Crystal & Symmetry & Theory & Result \\
\hline
orthorhombic Sc4GeS2 (023) surface & Cmcm & DFT (r2SCAN) & specific surface energy 1.09 J m-2 \\
monoclinic Al3Ca8 & C2/m & DFT (r2SCAN) & crystallographic density Dx 1.89 g/cm3; cohesive energy 2.66 eV/atom; D(EF) 0.326 per eV per atom \\